[PBE0-D3(BJ)] gas-phase reaction B(NMe2) → B + NMe2 (remark: not checked against measurements): bond dissociation energy at 298 K (as an enthalpy) = 498.8 kJ/mol, molar reaction entropy Δ_rS_m at 298 K and 1 bar = 144 J/(mol K)
[r2SCAN+rVV10] SiO2(101) (α-cristobalite, 4.9 single silanols/nm²), band of the antisymmetric deformation of CH3 bonded to C (mixed with the antisymmetric deformation of CH3 bonded to O; 2 modes per cell) at the reacting site after the step O-H* + Si(nPr)(OMe)3 → O-Si(nPr)(OMe)2* + MeOH, 1.6 nm² cell (remark: such values missed their lab check in r2SCAN+rVV10; the product may have lower forms): lowest harmonic frequency in the band = 1470 cm-1, upper end of the band's harmonic frequency range = 1489 cm-1, harmonic frequency (E ⊥ surface) = 1488 cm-1, harmonic wavenumber for an electric field parallel to the surface = 1476 cm-1
[DD-PBE0 on HSE06 geometries] zincite (ZnO), O self-interstitial (O_i), charge +1, spin 1/2, about C1 symmetry, nucleus: Zn with 4 O at 1.97 to 1.98 Å, 2.92 Å from the atom with the most spin (remark: the isotropic part lacks core polarization): isotropic hyperfine coupling constant of ⁶⁷Zn = -1.22 MHz, Zn-67 anisotropic HFCC A_dip (A∥ = A_iso + 2A_dip) = 0.23 MHz
[rev-vdW-DF2] Ti(HI)(NH) adsorbate on the N/Ti-terminated TiN(100) facet: N–H bond length in the adsorbate = 1.02 Å
[HSE06 ΔSCF on r2SCAN geometries] amorphous InGaZnO4 (a-InGaZnO4), O atom (neighbours Ga at 1.83 Å (which has 4 O), Ga at 1.87 Å (4 O), In at 2.17 Å (6 O)), defect-free, quenched sample 7 (remark: not checked against measurements; a learned potential made the glass): O 1s core-level shift (CLS) from the mean O binding energy in the pristine film = 0.05 eV
[optB88-vdW//rev-vdW-DF2] the reaction MoNF5* → MoNF4* + F* on Mo/N-terminated β-Mo2N(001) (remark: this method puts whole depositions too far uphill): ΔEr (each adsorbed species calculated separately) = -1.39 eV
[r²SCAN] Ti at the Σ13 (510)[001] symmetric tilt grain boundary in fcc Cu, substituting for Cu, 1.02 solute atoms per nm² (remark: the functionals differ on the solute's moment): magnetic moment of the Ti impurity = 0.77 μ_B
[HSE06 (partly with r2SCAN force constants) + T-matrix and Boltzmann transport] cubic AlSb, B on the Sb site (BSb), charge -2, no free-carrier scattering, 1e20 defects/cm³ (remark: the same calculation in r2SCAN missed its lab check on dopants that give free carriers): average mass-only phonon-defect scattering rate at 0.5 THz = 0.049 ns⁻¹, average mass-only phonon-defect scattering rate at 1 THz = 0.76 ns⁻¹, average mass-only phonon-defect scattering rate at 1.5 THz = 4.2 ns⁻¹, average mass-only phonon-defect scattering rate at 2 THz = 16 ns⁻¹, average mass-only phonon-defect scattering rate at 3 THz = 72 ns⁻¹